[MS-B86bl] Hf4AlAsN2 (P-6m2): density of states within about 0.2 eV of the Fermi level = 0.318 states/eV per atom
[PBEsol+SOC] FeRuRhGe (F-43m): density of states within about 0.2 eV of the Fermi level = 0.809 states/eV per atom, largest spin moment on one atom = 3.001 μB, largest orbital moment on one atom, in size = 0.080 μB